DFT results

At the r2SCAN on r2SCAN+rVV10 geometries level, an O atom (bonded to H and C, and to Hf of the surface; donating an H bond to O) of intact adsorbed acetylacetone (enol) on hydroxyl-covered monoclinic HfO$_{2}$(-111) with OH densities of 2.3 nm⁻² (terminal) and 2.3 nm⁻² (bridging) (0.76 nm⁻² coverage) (remark: at best metastable, as a reacted form is lower; a bond of the surface opens) shows a Bader charge of O (ground state) of -1.25 e, a Bader charge of O (with the core hole, counting its charge) of -0.80 e and an adsorbate's gain of Bader electrons with the core hole (which overstates the charge transfer) of 0.26.
According to r2SCAN on r2SCAN+rVV10 geometries, a surface O atom (bonded to 2 Zr, and to Mo of the adsorbate; 0.2 Å below the adsorbate-free surface's top heavy atom) beside the adsorbed product of the step O-H* + MoO2Cl2 → O-MoO2Cl* + HCl on hydroxylated m-ZrO$_{2}$(001) slab with 7.5 bridge-bonded OH per nm² of surface (0.93 nm⁻² coverage) (remark: the product may have lower forms) has a Bader charge of O (ground state) of -1.22 e and a Bader charge of O (with the core hole, counting its charge) of -0.78 e.
At the r2SCAN on r2SCAN+rVV10 geometries level, an O atom (in a molecule with no bond to the surface; bonded to H and C; donating an H bond to O) of intact adsorbed tBuCOOH on (101) surface of α-cristobalite SiO$_{2}$ with a single-silanol density of 4.9 nm⁻² (0.61 nm⁻² coverage) shows a Bader charge of O (ground state) of -1.23 e, a Bader charge of O (with the core hole, counting its charge) of -0.76 e and an adsorbate's gain of Bader electrons with the core hole (which overstates the charge transfer) of 0.10.
According to r2SCAN on r2SCAN+rVV10 geometries, a surface O atom (bonded to H and 3 In; 0.1 Å above the adsorbate-free surface's top heavy atom) beside reacted acetylacetone (enol) (split into C5H7O2 (on In) and H (on O)) on In$_{2}$O$_{3}$(111) (bixbyite, clean surface) (0.56 nm⁻² coverage) (remark: other products may be lower) has a Bader charge of O (ground state) of -1.31 e and a Bader charge of O (with the core hole, counting its charge) of -0.84 e.